Ba4In4AsP3 (Pm) by DFT (PBEsol) => E$_{form}$ -0.8 eV atom⁻¹
Ca$_2$N$_2$I (#15) by DFT-LDA (remark: doubtful: it includes the strain energy of another functional's geometry) => E$_{form}$ -1.5 eV atom⁻¹
ZrTi2AgN (P4/mmm) by OFR2 (remark: doubtful: it includes the strain energy of another functional's geometry) => E$_{form}$ -0.9 eV atom⁻¹
magnesium yttrium germanide (MgYGe) (#139) by PET-OMAD-S (machine-learned potential) => E$_{form}$ -0.7 eV atom⁻¹
calcium aluminum telluride (CaAl$_2$Te$_4$) (#125) by PET-OMat-S (machine-learned potential) => E$_{form}$ -0.8 eV atom⁻¹
magnesium niobium oxide (MgNb$_3$O$_8$) (#8) by HSE06 hybrid DFT => E$_{form}$ -2.7 eV atom⁻¹
La4Y2C3Se3 (C2/m) by DFT (PBEsol) => E$_{form}$ -1.0 eV atom⁻¹
potassium iron sulfide (KFeS$_3$) (#166) by DFT (PBEsol) => E$_{form}$ -0.6 eV atom⁻¹
tin lead oxide (SnPbO$_3$) (#148) by r2SCAN+rVV10 => E$_{form}$ -1.7 eV atom⁻¹
intermetallic Y$_4$ScAu$_5$ (#123) by DFT (PBEsol) => E$_{form}$ -0.9 eV atom⁻¹
rubidium copper antimonide (Rb$_5$CuSb$_2$) (#166) by DFT (PBEsol) => E$_{form}$ -0.3 eV atom⁻¹
palladium selenide (Pd$_5$Se$_4$) (#14) by r2SCAN meta-GGA => E$_{form}$ -0.3 eV atom⁻¹
barium strontium calcium oxide (Ba$_3$SrCa$_2$O$_6$) (#189) by DFT (PBEsol) => E$_{form}$ -2.7 eV atom⁻¹
LaYCrN4 (P21/m) by OFR2 (remark: doubtful: it includes the strain energy of another functional's geometry) => E$_{form}$ -1.4 eV atom⁻¹
intermetallic ScPdCu$_3$Ni (#160) by HSE06 hybrid DFT (remark: doubtful: it includes the strain energy of another functional's geometry) => E$_{form}$ -0.4 eV atom⁻¹
HfZrRe4 (P63mc) by PET-MAD-S 1.6 (machine-learned potential) => E$_{form}$ -0.4 eV atom⁻¹
Zr2TeSe (Amm2) by r2SCAN meta-GGA => E$_{form}$ -1.2 eV atom⁻¹
intermetallic MgNb$_2$Ir$_3$ (#123) by rVV10 (remark: doubtful: it includes the strain energy of another functional's geometry) => E$_{form}$ -0.5 eV atom⁻¹
hafnium aluminum arsenide (Hf$_6$AlAs$_2$) (#189) by r2SCAN meta-GGA => E$_{form}$ -0.7 eV atom⁻¹
intermetallic Mg$_6$Y$_2$Zr (#191) by DFT-LDA (remark: doubtful: it includes the strain energy of another functional's geometry) => E$_{form}$ 0.0 eV atom⁻¹
Ag$_2$GeS$_2$Te (#44) by optB88-vdW (remark: doubtful: it includes the strain energy of another functional's geometry) => E$_{form}$ -0.2 eV atom⁻¹
Pd3As2 (Ibam) by DFT (PBEsol) => E$_{form}$ -0.4 eV atom⁻¹
manganese rhodium silicide (Mn$_2$Rh$_3$Si) (#65) by HSE06 hybrid DFT (remark: doubtful: it includes the strain energy of another functional's geometry) => E$_{form}$ -0.8 eV atom⁻¹
lithium strontium bismuth antimonide (Li$_4$Sr$_4$BiSb$_3$) (#107) by HSE06 hybrid DFT => E$_{form}$ -1.1 eV atom⁻¹